## (Ga, F) co-substituted perovskite SrTiO₃ (1 Ga on Ti sites and 1 F on O sites per 4 formula units), lowest-energy configuration found, zero stress, space group Pm, pseudocubic axes with a ≤ b ≤ c
PBEsol on r²SCAN+rVV10 geometries results
remark: not checked against measurements
mean Born effective charge of Ga along a: 4.27 e
mean Born effective charge of Ga along b: 4.42 e
mean Born effective charge of Ga along c: 3.56 e
mean Born effective charge of O along a: -3.01 e
mean Born effective charge of O along b: -2.96 e
mean Born effective charge of O along c: -2.67 e